Q: What does GFN1-xTB (tight binding) give for CoRu7 (space group No. 225) (-0.8% biaxial strain parallel to (001))?
A: The E_strain is 1.824 meV per atom and the mean in-plane stress σ∥ (positive = tensile) is -3.287 GPa.

Q: What does DFT-HSE06 give for SnPt4U (space group No. 216)?
A: The calculated E_gap is 0.00 eV.

Q: What does PBEsol+D3 give for C4H8Cl2N8Zn (space group No. 14) (under 1.5 GPa)?
A: The conduction-band effective mass is 2.26 m0.

Q: What does DFT-HSE06 give for Rb2GeClBr5 (space group No. 107) (+2.4% equibiaxial strain in (001), other strain components zero) (remark: doubtful)?
A: The reciprocal of the direction-averaged inverse hole effective mass is 1.448 m0.

Task: estimate the DFT-r2SCAN result for PdNi4FeSb (space group No. 123) (at the lattice parameters of FePt4PdSb) (remark: doubtful).
Answer: mean nearest-neighbour distance 2.676 Å and average nearest-neighbor distance at the 10-coordinate Ni site 2.736 Å

Q: What does MS-PBEl give for MoHf3S5Te3 (space group No. 156)?
A: The electronic DOS in a window of about ±0.4 eV centered on the Fermi energy is 0.394 states/eV per atom.

Task: estimate the PBEsol+D3(BJ) result for oxygen (space group No. 12) (remark: doubtful).
Answer: reciprocal of the direction-averaged inverse hole effective mass 2.031 m0

Q: What does DFT-r2SCAN give for Pd4SrO8 (space group No. 166)?
A: The volume is 15.1 A^3/atom.

Task: estimate the DFT-r2SCAN result for Ba4AgP (space group P2/m).
Answer: enthalpy of formation -0.54 eV atom⁻¹

Task: estimate the BEEF-vdW result for NiCo4Rh3 (space group No. 6) (remark: doubtful: it includes the strain energy of another functional's geometry).
Answer: enthalpy of formation 0.08 eV atom⁻¹

Q: What does DFT-PBEsol give for MnAgNaH6 (space group No. 216)?
A: The maximum site-projected spin moment is 2.875 Bohr magnetons, the MAE per atom (> 0 for easy axis) is 0.000 meV per atom, the magnetocrystalline anisotropy energy density (positive for an easy axis) is 0.000 MJ/m³ and the orbital moment m_orb of the most strongly magnetic element is 0.000 Bohr magnetons.

Q: What does optB86b-vdW+U give for HfMn2TeO8 (space group No. 65) (spin polarization neglected) (remark: doubtful: it includes the strain energy of another functional's geometry)?
A: The E − EFM (FM-initialized reference) is 2706 meV per Mn atom.